| Compound | Symmetry | Case | Method | Result |
|---|---|---|---|---|
| TiS2 | - | freestanding sheet | DFT-PBEsol | ionization energy 6.8 eV |
| ordered In0.125Ga0.875S | P3m1 | - | SevenNet-0+D3(BJ) (machine-learned potential) | arithmetic mean of the Voigt and Reuss shear moduli 15.83 GPa; VRH-averaged elastic modulus E 40.91 GPa; c11 82.99 GPa; c12 37.51 GPa; c13 8.81 GPa; c33 44.62 GPa |